DFT results

CrGa (P4/nmm) / SCAN+rVV10 / formation enthalpy 0.11 eV per atom
Br₄GeLa₄Si (P2/m), strained +2.4% in shear between [100] and [010] / EV93 (remark: doubtful) / harmonic mean of the directional hole effective masses 1.000 m_e